Calculated properties

Within r²SCAN+rVV10//rev-vdW-DF2, the reaction Al(CH3)(Cp)* → Al(Cp)* + CH3* on Al/Cu-terminated θ-CuAl2(101) (remark: the same calculation in rev-vdW-DF2 missed its lab check) is found to have an Ea from the adsorbed reactant of 0.56 eV.